DFT results

monoclinic zirconium dioxide [P2₁/c, monoclinic], (Cl(O) + C(O)) complex, charge -2, spin 1/2, on the O site with 4 Zr at a mean 2.21 Å and the O site with 3 Zr at a mean 2.09 Å, about C1 symmetry, nucleus: Zr with 7 O at 2.02 to 2.31 Å, 3.27 Å from the atom with the most spin
functional: DD-PBE0 on HSE06 geometries
remark: not checked against measurements
e²qQ/h (⁹¹Zr): -19.9 MHz

ordered Hf₀.₅Zr₀.₅O₂ [Pc, monoclinic], (Y(Hf) + Ti(Hf)) complex, polar orthorhombic phase, Hf and Zr in alternate (001) planes, charge 0, spin 1/2, about C1 symmetry, nucleus: Zr with 7 O at 2.03 to 2.29 Å, 2.27 Å from the atom with the most spin
functional: r2SCAN on HSE06 geometries
remark: not checked against measurements; a lower, rearranged state exists
e²qQ/h (⁹¹Zr): -33.8 MHz

ZrSiO4 [I41/amd], La on Zr's site next to a vacancy of O, charge -2, spin 1/2, about Cs symmetry, nucleus: Zr with 7 O at 2.13 to 2.32 Å, with the most spin
functional: r2SCAN on HSE06 geometries
remark: not checked against measurements
e²qQ/h (⁹¹Zr): 21.6 MHz